* gas-phase reaction Zr(NHiPr)(NMe2)3 → ZrH(NMe2)3 + HN=CMe2: CCSD(T)//PBE0-D3(BJ) (remark: not checked against measurements; the saddle lies below the separated products) Δ‡H at 298 K (one step) 142.5 kJ mol⁻¹
* gas-phase reaction cyclo[C(CH2CH3)CH2CH2CH2CH] → cyclo[C(CH2CH3)CHCH2CHCH] + H2: r²SCAN+rVV10//PBE0-D3(BJ) (remark: the same calculation in ωB97M-V missed its lab check on main-group barriers) one-step enthalpy of activation, 298 K 222.4 kJ mol⁻¹
* gas-phase reaction InH2(CF3) → InH + CHF3: r²SCAN-D4//PBE0-D3(BJ) (remark: not checked against measurements) Δ‡H at 298 K (one step) 193.0 kJ mol⁻¹
* gas-phase reaction SiH3(nBu) → SiH4 + C4H8, C4H8: 1-butene: CCSD(T)//PBE0-D3(BJ) (remark: not checked against measurements) Δ‡H at 298 K (one step) 315.9 kJ mol⁻¹
* gas-phase oxidative-addition pathway from Rh(CH2CHCH2)(CO)2 + SiH2Cl2 to RhH(CH2CHCH2)(SiHCl2)(CO)2: r²SCAN-D4//ωB97X-D3(BJ) (remark: the same calculation in ωB97M-V missed its lab check on activation energies; part of the path wasn't followed, so the barrier may be higher; a lower saddle may exist) enthalpy of activation at 298 K (singlet pathway, from separated reactants) -4.5 kJ mol⁻¹
* gas-phase reaction TaCl4(NHEt) → TaHCl4 + HN=CHMe: CCSD(T)//PBE0-D3(BJ) (remark: not checked against measurements; the saddle lies below the separated products) Δ‡H at 298 K (one step) 159.3 kJ mol⁻¹
* gas-phase reaction Mo(NMe2)6 + NH3 → Mo(NH2)(NMe2)5 + HNMe2: PBE0-D3(BJ) (remark: not checked against measurements; the barrier from the reactants' complex may be much higher) enthalpy of activation at 298 K (one step, relative to separated reactants) 257.8 kJ mol⁻¹, ΔS‡ (298 K, 1 bar), one step, relative to separated reactants -172 J/(mol K)
* the gas-phase reaction W(NEtMe)5 → WH(NEtMe)4 + MeN=CHMe: ωB97M(2)//PBE0-D3(BJ) (remark: not checked against measurements; the saddle lies below the separated products) Δ‡H at 298 K (one step) 108.8 kJ mol⁻¹